{"compound": "gaseous MoO2I", "system": "name: iododioxomolybdenum", "method": "binary-encounter-Bethe (BEB) theory on Hartree-Fock orbitals with an ωB97M-V threshold", "remark": "not checked against measurements; Hartree-Fock's electronic state may differ from DFT's", "peak total electron-impact ionization cross section [Å²]": 10.9, "electron energy at the peak of the ionization cross section [eV]": 74}